Crystal, System, Method, Remark, Result
amorphous In-Ga-Zn-O (In:Ga:Zn = 2:1:1), "In atom (bonded to 6 O at 2.14 to 2.26 Å) (the higher in coupling of 2 such), sample 3, generated by quenching, no defect introduced", DFT-r2SCAN, "such values missed their lab check, which had only other elements; a learned potential made the glass", ¹¹⁵In nuclear quadrupole coupling constant (C_Q) 166 MHz; ηQ 0.67
"surface reaction SiBrCH₃_ads → CH₃_ads + SiBr_ads on Mo₃Si(110), Si termination", -, harmonic transition-state theory on RPBE//rev-vdW-DF2, -, "200 °C forward rate constant, log10(k/s⁻¹) -1.6; 300 °C forward rate constant, log10(k/s⁻¹) 0.8; 400 °C forward rate constant, log10(k/s⁻¹) 2.5; log10 of the reverse rate constant in s⁻¹ at 300 °C, per site at unit coverages 1.3"
alpha-arsenic triselenide, "arsenic-site gallium, Wyckoff position 4e, coordinated by 3 Se at 2.42 Å on average", DFT-HSE06, -, "Ga–Se nearest-neighbour bond length for charge 0 2.39 Å; distance of the Ga atom from the lattice site, charge 0 0.55 Å"
aqueous half-reaction [Fe(NH3)3(H2O)3]³⁺ + e⁻ ⇌ [Fe(NH3)3(H2O)3]²⁺, -, PBE0-D3(BJ)/SMD//B3LYP-D4 with no outer waters and a literature proton hydration energy, the same calculation in ωB97M-V/SMD missed its lab check; the method's mean absolute error on like measurements is 0.38 V, E°_red (vs. SHE) 1.20 V
an extra Ru atom in amorphous GeSe2, "charge -1, Fermi level at mid-gap, mean over cells' lowest sites", DD-PBE0 on r2SCAN geometries, not checked against measurements; a learned potential made the glass; the guest binds to a flaw of the glass in some cells; an electronic state is unsure, formation energy with μ_Ru set to the energy of an isolated Ru atom -5.76 eV
the reaction Mo(CH3NCH2)(N(CH3)2)* → Mo(N(CH3)2)* + CH3NCH2* on Si-terminated hexagonal MoSi2(10-11), -, rev-vdW-DF2, "this method missed its lab check; only an estimate, as no saddle converged", barrier height from the adsorbed reactant to the transition state 0.18 eV
"tetragonal P42/nmc phase of HfO₂ with P substituting on 12.5% of the cation sublattice, charge-balanced by vacancies on 3.12% of the cation sites", "fully relaxed Hf₂₇P₄O₆₄ supercell, one special quasi-random structure", r2SCAN+rVV10, "the tetragonal cell is distorted, and is tetragonal only on average", average Bader charge of P 3.88 e; average Bader charge of Hf 2.73 e; average Bader charge of O -1.39 e
gas-phase reaction BH2(OtBu) → BH + tBuOH, -, r2SCAN-D4//PBE0-D3(BJ), not checked against measurements; the saddle lies below the separated products, "enthalpy of activation, ΔH‡, at T = 298 K for one step 435.7 kJ mol⁻¹"
Si-Si cleavage reaction between F⁻(aq) and the Si(OH)₂F-SiH₃ cluster model of silicon, "1 M etchant, 3 more waters treated explicitly, associative channel", DLPNO-CCSD(T)/CBS//B3LYP-D4 plus ωB97M-V/SMD solvation, this method missed its lab check; the change with temperature is unreliable, "log₁₀(k_TST/s⁻¹) per bond (80 °C, [etchant] = 1 M) 3.1"
Al2O3 on Si(001), Al atom (bonded to 5 O at 1.79 to 1.98 Å; 7.0 Å into the amorphous Al2O3 from the interface) in a stack, HSE06 ΔSCF, atoms' shifts narrowly missed their lab check; one small model of the interface; the frozen core made Al's shifts 12% off in test molecules, Al 2p core-level shift with respect to the mean binding energy in the a-Al₂O₃ interior 0.43 eV
β-silicon nitride, "complex formed by silicon on the nitrogen site and a vacancy on the nitrogen sublattice, 3-fold Si-coordinated N site (mean distance 1.73 Å) and 3-fold Si-coordinated N site (mean distance 1.74 Å), total magnetic moment 1 μB for q = +1 and 0 μB for q = 0, metastable configuration for q = +1", DFT-HSE06, "such barriers missed their lab check, and real ones can be far lower", "Eb,p (classical, CC diagram, q = 0 before capture) 0.21 eV; Marcus hole-capture barrier, q = 0 0.08 eV"
the gas-phase reaction ZnPh2 → ZnPh + Ph, -, a collision-limit estimate on ωB97M(2)//PBE0-D3(BJ), not checked against measurements, log10 of an upper bound on the high-pressure rate constant in s⁻¹ at 200 °C -19.8; log10 of an upper bound on the high-pressure rate constant in s⁻¹ at 300 °C -12.9; log10 of an upper bound on the high-pressure rate constant in s⁻¹ at 400 °C -8.0